First-principles data

Formula; Symmetry; Theory; Mixing enthalpy with respect to Ama2 Hg2SnSiP4 and Ama2 Cd2SnSiP4 [meV per atom]
ordered Cd0.75Hg0.25Sn0.5Si0.5P2; No. 5; PBEsol; 0.578
ordered Cd0.25Hg0.75Sn0.5Si0.5P2; No. 5; PBEsol; -0.532